mBJ gives Mg₃WN₄ (No. 12) (ε_biax = +1% in the (001) plane) a directionally averaged hole effective mass (harmonic mean) of 0.980 m0.
PET-OMat-S (machine-learned potential) gives MoV₂N (No. 129) a softest optical mode frequency at q = 0 (negative if unstable) of 86.29 cm-1.
r²SCAN predicts that Ni₃P (trinickel phosphide) (No. 182) has a heat of formation of -0.15 eV atom⁻¹. Experimentally, Ni3P (I-4) has a formation enthalpy of -220 kJ/mol, or -0.57 eV/atom.
r²SCAN gives Au₅Al₂ (No. 15) a ρ_calc of 14.56 g/cc, an average nearest-neighbour interatomic distance of 2.640 Å, a lattice constant a of 12.59 Å, a b of 5.156 Å, a length of lattice vector c of 7.318 Å and a conventional-cell β of 93.84 degrees. Experiment gives Au5Al2 (orthorhombic) a density of 14.9 g/cm³.
GGA-PBEsol gives LaLuS₃ (No. 62) a heat of formation of -2.16 eV atom⁻¹.
HSEsol gives a free-standing 2D crystal of FeCl₃ (iron(III) chloride) (remark: not the ground state; doubtful: this k-mesh is coarse for a metal) a conduction band minimum below the vacuum level of 5.92 eV.
PET-OMat-S+D3(BJ) (machine-learned potential) predicts that Mg₂SnCdSe₄ (No. 12) (remark: without LO-TO splitting) has a top zone-centre optical mode of 246 cm-1.
TASK gives KTaO3 (Pm-3m) (started as Pm-3m) a computed energy gap of 3.18 eV. In the lab, it shows a band gap of 3.5 eV (perovskite, approximate).